According to HSE, Mnᵢ migration in bixbyite indium(III) oxide (path: the lowest for long-range travel, charge +3) (remark: depends on the cell's size; a rival form or path lies close; the supercell may bias an open shell's anisotropy; not checked against measurements) has a ΔP_min, lowest principal value of the transition-state elastic dipole tensor less the orientational average of the ground-state one (P > 0 for expansion) of 3.5 eV, a middle principal value of the elastic dipole difference between the transition state and the orientational average of the ground state, positive for expansion of 5.9 eV and a largest eigenvalue of ΔPij = Pij(saddle) − ⟨Pij(ground state)⟩ averaged over orientations (positive for lattice expansion) of 7.1 eV.

According to r²SCAN, Hᵢ migration in zinc-blende aluminum arsenide (path: the lowest for long-range travel, charge +1) (remark: not checked against measurements) has a ΔP_min, lowest principal value of the transition-state elastic dipole tensor less the orientational average of the ground-state one (P > 0 for expansion) of -6.5 eV, a middle principal value of the elastic dipole difference between the transition state and the orientational average of the ground state, positive for expansion of -1.7 eV and a largest eigenvalue of ΔPij = Pij(saddle) − ⟨Pij(ground state)⟩ averaged over orientations (positive for lattice expansion) of -1.5 eV.

At the HSE level, the C–vacancy pair moving on the O sublattice in A-type lanthana (path: the lowest for long-range travel within one plane, charge 0) (remark: a rival form or path lies close; not checked against measurements) shows a ΔP_min, lowest principal value of the transition-state elastic dipole tensor less the orientational average of the ground-state one (P > 0 for expansion) of -8.8 eV, a middle principal value of the elastic dipole difference between the transition state and the orientational average of the ground state, positive for expansion of 0.1 eV and a largest eigenvalue of ΔPij = Pij(saddle) − ⟨Pij(ground state)⟩ averaged over orientations (positive for lattice expansion) of 2.4 eV.

According to r²SCAN, Ge migration by the vacancy mechanism in α-Al2O3 (space group R-3c) (path: the lowest for long-range travel within one plane, on Al's site, paired with a vacancy of Al, charge -2) (remark: a rival form or path lies close; not checked against measurements) has a ΔP_min, lowest principal value of the transition-state elastic dipole tensor less the orientational average of the ground-state one (P > 0 for expansion) of -10.5 eV, a middle principal value of the elastic dipole difference between the transition state and the orientational average of the ground state, positive for expansion of -0.4 eV and a largest eigenvalue of ΔPij = Pij(saddle) − ⟨Pij(ground state)⟩ averaged over orientations (positive for lattice expansion) of 19.7 eV.

At the r²SCAN level, Bᵢ migration in monoclinic gallium(III) oxide (path: the lowest for long-range travel along one line, charge +3) (remark: a rival form or path lies close; not checked against measurements) shows a ΔP_min, lowest principal value of the transition-state elastic dipole tensor less the orientational average of the ground-state one (P > 0 for expansion) of -6.4 eV, a middle principal value of the elastic dipole difference between the transition state and the orientational average of the ground state, positive for expansion of 1.9 eV and a largest eigenvalue of ΔPij = Pij(saddle) − ⟨Pij(ground state)⟩ averaged over orientations (positive for lattice expansion) of 4.6 eV.

According to r²SCAN, Pd migration by the vacancy mechanism in fluorite-type CoSi2 (space group Fm-3m) (path: the lowest for long-range travel, on Co's site, paired with a vacancy of Co) (remark: not checked against measurements) has a ΔP_min, lowest principal value of the transition-state elastic dipole tensor less the orientational average of the ground-state one (P > 0 for expansion) of -2.9 eV, a middle principal value of the elastic dipole difference between the transition state and the orientational average of the ground state, positive for expansion of 2.8 eV and a largest eigenvalue of ΔPij = Pij(saddle) − ⟨Pij(ground state)⟩ averaged over orientations (positive for lattice expansion) of 9.1 eV.

According to r²SCAN, Siᵢ migration in hafnia (space group Pca2₁) (path: the lowest for long-range travel along one line, charge +4) (remark: a rival form or path lies close; not checked against measurements) has a ΔP_min, lowest principal value of the transition-state elastic dipole tensor less the orientational average of the ground-state one (P > 0 for expansion) of -19.1 eV, a middle principal value of the elastic dipole difference between the transition state and the orientational average of the ground state, positive for expansion of -5.0 eV and a largest eigenvalue of ΔPij = Pij(saddle) − ⟨Pij(ground state)⟩ averaged over orientations (positive for lattice expansion) of 12.3 eV.

At the GGA-PBEsol level, Oᵢ migration in δ-titanium nitride (path: the lowest for long-range travel) (remark: not checked against measurements) shows a ΔP_min, lowest principal value of the transition-state elastic dipole tensor less the orientational average of the ground-state one (P > 0 for expansion) of -0.1 eV, a middle principal value of the elastic dipole difference between the transition state and the orientational average of the ground state, positive for expansion of -0.1 eV and a largest eigenvalue of ΔPij = Pij(saddle) − ⟨Pij(ground state)⟩ averaged over orientations (positive for lattice expansion) of 3.8 eV.